{"compound": "Lu₃InS₆", "space_group": "R3, #146", "method": "SCAN+rVV10", "harmonic mean of the directional hole effective masses [m0]": 0.534}
{"compound": "K₂TlAsF₆", "space_group": "R3, #146", "method": "GGA-PBEsol", "harmonic mean of the directional hole effective masses [m0]": 1.192}
{"compound": "TiSiC₂", "space_group": "P6₃mc, #186", "method": "EV93", "harmonic mean of the directional hole effective masses [m0]": 0.732}
{"compound": "B₃PAsSb", "space_group": "P3m1, #156", "method": "vdW-DF-cx", "harmonic mean of the directional hole effective masses [m0]": 0.266}
{"compound": "InAt₃", "space_group": "C2/m, #12", "method": "LDA", "harmonic mean of the directional hole effective masses [m0]": 0.890}
{"compound": "CuIrS₂", "space_group": "P2₁/m, #11", "method": "N12", "remark": "doubtful", "harmonic mean of the directional hole effective masses [m0]": 0.710}
{"compound": "Cu₂Al₂TeSeS₂", "space_group": "P1, #1", "method": "r2SCAN+D3(BJ)-ATM", "harmonic mean of the directional hole effective masses [m0]": 0.484, "alloy formation enthalpy from the C2 parent compounds Cu₂Al₂SeS₃ and Cu₂Al₂Te₃Se [meV atom⁻¹]": 25.09}
{"compound": "BaSrBi₂O₂S₃", "space_group": "Cm, #8", "method": "LDA", "harmonic mean of the directional hole effective masses [m0]": 0.536}
{"compound": "Li₃AgBr₂", "space_group": "I4/mmm, #139", "method": "r²SCAN", "harmonic mean of the directional hole effective masses [m0]": 0.065}
{"compound": "LiMgAgTe₂", "space_group": "I-4m2, #119", "method": "r²SCAN", "harmonic mean of the directional hole effective masses [m0]": 0.505}
{"compound": "InGa₅Al₂P₈", "space_group": "R3m, #160", "method": "LDA", "harmonic mean of the directional hole effective masses [m0]": 0.315}
{"compound": "KNa₃H₂O₂Cl₂", "space_group": "Pm, #6", "method": "r2SCAN+D3(BJ)", "remark": "doubtful", "harmonic mean of the directional hole effective masses [m0]": 5.285}
{"compound": "Cd₆HfO₈", "space_group": "Fm-3m, #225", "method": "HLE16", "harmonic mean of the directional hole effective masses [m0]": 1.203}
{"compound": "In₂AuAlSb₂P₂", "space_group": "P1, #1", "method": "optB86b-vdW", "harmonic mean of the directional hole effective masses [m0]": 0.473}
{"compound": "Ca₂In₂S₅", "space_group": "P-3m1, #164", "method": "r2SCAN+D3(BJ)", "harmonic mean of the directional hole effective masses [m0]": 0.744}
{"compound": "Sr4TeSe3", "space_group": "R-3m", "method": "optB88-vdW", "harmonic mean of the directional hole effective masses [m0]": 0.456}
{"compound": "Zr2TiSe3H3I3", "space_group": "Cm", "method": "rVV10", "harmonic mean of the directional hole effective masses [m0]": 1.181, "Voigt–Reuss–Hill shear modulus [GPa]": 22.87, "polycrystalline Young's modulus (Hill) [GPa]": 58.21, "Γ-point frequency of the computational cell's topmost phonon branch [1/cm]": 1053, "alloy formation enthalpy from the R3m parent compounds ZrSeHI and TiSeHI [meV atom⁻¹]": 8.794, "Voigt-Reuss-Hill Poisson ratio ν_VRH": 0.272}
{"compound": "NaCaYF₆", "space_group": "P3, #143", "method": "HISS", "remark": "doubtful", "harmonic mean of the directional hole effective masses [m0]": 2.023}
{"compound": "Sn₃S₅Se", "space_group": "R3, #146", "method": "rVV10", "harmonic mean of the directional hole effective masses [m0]": 0.676, "Voigt–Reuss–Hill shear modulus [GPa]": 19.95, "polycrystalline Young's modulus (Hill) [GPa]": 50.51, "C11 [GPa]": 110.3, "C12 [GPa]": 32.02}
{"compound": "In4Bi3SbS4", "space_group": "P1", "method": "r2SCAN+rVV10", "remark": "doubtful", "harmonic mean of the directional hole effective masses [m0]": 0.242}
{"compound": "Hf₂TiS₃Se₃", "space_group": "R3, #146", "method": "r²SCAN", "harmonic mean of the directional hole effective masses [m0]": 0.268}
{"compound": "MgAu₂S₄", "space_group": "I4₁/a, #88", "method": "r2SCAN+D3(BJ)", "harmonic mean of the directional hole effective masses [m0]": 1.066}
{"compound": "Mg₄SSeTe₂", "space_group": "P3m1, #156", "method": "rSCAN", "harmonic mean of the directional hole effective masses [m0]": 0.555}
{"compound": "BiSbO₃", "space_group": "Pna2₁, #33", "method": "GGA-PBEsol", "harmonic mean of the directional hole effective masses [m0]": 0.975, "Voigt–Reuss–Hill shear modulus [GPa]": 22.61, "polycrystalline Young's modulus (Hill) [GPa]": 53.11, "Γ-point frequency of the computational cell's topmost phonon branch [1/cm]": 634.6, "alloy formation enthalpy from the Pccn parent compounds Bi₂O₃ and Sb₂O₃ [meV atom⁻¹]": -10.34, "Voigt-Reuss-Hill Poisson ratio ν_VRH": 0.174}